Within r2SCAN+D3(BJ), monoclinic Sc$_6$As$_2$PSe$_3$ [C2/m] (+2.4% [100] uniaxial strain, lateral dimensions fixed) is found to have a D(E) averaged from about 0.4 eV below to about 0.4 eV above E$_F$ of 0.404 states/eV per atom, a strain energy per atom of 6.441 meV per atom and a uniaxial tensile stress (negative in compression) of 4.236 GPa.

Within hybrid DFT (HSE06), Nb2Rh2BiSb [P-4m2] is found to have a D(E) averaged from about 0.4 eV below to about 0.4 eV above E$_F$ of 0.509 states/eV per atom, a spin polarization near the Fermi level of 79.50 %, a highest spin moment of any atom of 1.356 μB and an enthalpy of mixing ΔH$_{mix}$ from the F-43m end members NbRhSb and NbRhBi of -15.41 meV per atom.

Within HSEsol, monoclinic La$_2$PtSi$_3$ [C2] is found to have a D(E) averaged from about 0.4 eV below to about 0.4 eV above E$_F$ of 0.356 states/eV per atom.

Within r2SCAN+rVV10, monoclinic TaWSe$_3$Te [Pm] is found to have a D(E) averaged from about 0.4 eV below to about 0.4 eV above E$_F$ of 0.397 states/eV per atom.

hexagonal Tm$_2$In [P6$_3$/mmc] was studied in DFT (LDA), where its D(E) averaged from about 0.4 eV below to about 0.4 eV above E$_F$ equals 6.618 states/eV per atom, its spin polarization near the Fermi level equals -86.66 % and its highest spin moment of any atom equals 1.300 μB.

monoclinic MoPbO$_2$ [C2/m] was studied in LDA+SOC, where its D(E) averaged from about 0.4 eV below to about 0.4 eV above E$_F$ equals 0.624 states/eV per atom, its highest spin moment of any atom equals 1.664 μB and its magnitude of the largest atomic orbital magnetic moment equals 0.056 μB.

Ir3NiSi2 [P-4m2] was studied in r2SCAN+rVV10, where its D(E) averaged from about 0.4 eV below to about 0.4 eV above E$_F$ equals 0.558 states/eV per atom.

rhombohedral Pb$_8$Si$_7$C [R3m] (lattice fixed to that of Sn$_8$Si$_7$C) was studied in DFT-PBEsol, where its D(E) averaged from about 0.4 eV below to about 0.4 eV above E$_F$ equals 0.229 states/eV per atom.

Within DFT-PBEsol, SrCuH4 [I4/mcm] is found to have a D(E) averaged from about 0.4 eV below to about 0.4 eV above E$_F$ of 0.302 states/eV per atom.

Within TM, tetragonal LaAgMg$_3$In$_2$ [P-4m2] is found to have a D(E) averaged from about 0.4 eV below to about 0.4 eV above E$_F$ of 0.476 states/eV per atom.

Within DFT-PBEsol, D022 tantalum trialuminide is found to have a D(E) averaged from about 0.4 eV below to about 0.4 eV above E$_F$ of 0.190 states/eV per atom and a maximum phonon frequency at Γ (simulation cell) of 361.8 cm^-1.

tetragonal ordered Ba$_{0.25}$Sr$_{0.75}$NiSi [I4mm] (biaxial ε$_∥$ = +2.25%, (100) plane) was studied in r2SCAN+SOC, where its D(E) averaged from about 0.4 eV below to about 0.4 eV above E$_F$ equals 0.662 states/eV per atom and its average in-plane normal stress (+ tensile, − compressive) equals 1.279 GPa.